With PBE0-D3(BJ), we obtain for the gas-phase reaction AlCl(NH2)2 → AlCl(NH2) + NH2 a Al-N distance to the leaving ligand in the reactant of 1.757 Å, a total Wiberg-Mayer bond order to the leaving ligand of 0.90, a relaxed force constant of the bond that breaks of 410 N/m, a Bader charge on the leaving ligand in the reactant of -0.80 e and an electronic dissociation energy to unrelaxed fragments of 446 kJ/mol.

Calculations on the gas-phase reaction AlMe2Cl(NH3) → AlMe2Cl + NH3 with PBE0-D3(BJ) yield a Al-N distance to the leaving ligand in the reactant of 2.049 Å, a total Wiberg-Mayer bond order to the leaving ligand of 0.40, a relaxed force constant of the bond that breaks of 112 N/m, a Bader charge on the leaving ligand in the reactant of 0.03 e and an electronic dissociation energy to unrelaxed fragments of 146 kJ/mol.

Calculations on the gas-phase reaction AlCl3(NH2Me) → AlCl3 + MeNH2 with PBE0-D3(BJ) yield a Al-N distance to the leaving ligand in the reactant of 1.986 Å, a total Wiberg-Mayer bond order to the leaving ligand of 0.41, a relaxed force constant of the bond that breaks of 154 N/m, a Bader charge on the leaving ligand in the reactant of 0.04 e and an electronic dissociation energy to unrelaxed fragments of 218 kJ/mol.